Simulation summary

GGA-PBE predicts that the (100) surface plane of silver antimonide Ag3Sb (space group Pmmn, No. 59) (12.0 Å film) has a DOS within ~0.2 eV of EF of 0.264 states/eV per atom. GGA-PBEsol predicts that a (111) film of Au (about 12 Å thick, with Fe for the outermost Au) has a DOS within ~0.2 eV of EF of 1.016 states/eV per atom, a spin polarisation of the electronic states near the Fermi level of -69.00 % and a largest local spin magnetic moment μ_spin of 3.045 μ_B. r²SCAN predicts that HfSTe (space group P3m1) has a DOS within ~0.2 eV of EF of 0.148 states/eV per atom. GGA-PBE gives the (010) surface plane of yttrium cobalt carbide YCoC2 (space group Amm2, No. 38) (11.3 Å film) a DOS within ~0.2 eV of EF of 0.393 states/eV per atom. LDA gives PtZnAl4 (space group I422) a DOS within ~0.2 eV of EF of 0.349 states/eV per atom. r²SCAN+SOC predicts that the (11-20) surface of AgCuAl2 (space group P-6m2) (8.5 Å film) has a DOS within ~0.2 eV of EF of 0.324 states/eV per atom. LDA predicts that the (100) surface plane of titanium platinum silicide TiPtSi2 (space group Pmn21, No. 31) (6.0 Å film) has a DOS within ~0.2 eV of EF of 0.626 states/eV per atom. GGA-PBE predicts that the (11-20) surface plane of WC-type MoN (4.3 Å film) has a DOS within ~0.2 eV of EF of 0.758 states/eV per atom. GGA-PBE predicts that the (010) surface of TiAl2 (space group Cmmm) (12.2 Å film) has a DOS within ~0.2 eV of EF of 0.485 states/eV per atom. LDA predicts that the (110) surface plane of intermetallic MnZn (space group Pm-3m, No. 221) (12.7 Å film) (remark: not the ground state) has a DOS within ~0.2 eV of EF of 0.853 states/eV per atom, a spin polarisation of the electronic states near the Fermi level of -60.37 % and a largest local spin magnetic moment μ_spin of 3.110 μ_B. GGA-PBE gives the (001) surface plane of face-centered tetragonal In (18.0 Å film) a DOS within ~0.2 eV of EF of 0.491 states/eV per atom. r²SCAN gives the (0001) surface plane of hcp Cu (16.5 Å film) a DOS within ~0.2 eV of EF of 0.325 states/eV per atom. optB86b-vdW gives CsCl-type AlNi a DOS within ~0.2 eV of EF of 0.407 states/eV per atom and an average band velocity magnitude at EF of 7.478 10⁵ m/s. GGA-PBEsol gives the lanthanum iridium silicide LaIrSi3 (space group I4mm, No. 107) a DOS within ~0.2 eV of EF of 0.327 states/eV per atom. GGA-PBEsol predicts that the (11-20) surface plane of TaTiCN (space group R3m, No. 160) (6.1 Å film) has a DOS within ~0.2 eV of EF of 0.424 states/eV per atom. GGA-PBEsol gives the (100) surface of Ni2GaAs (space group Pmn21) (5.2 Å film) a DOS within ~0.2 eV of EF of 0.688 states/eV per atom.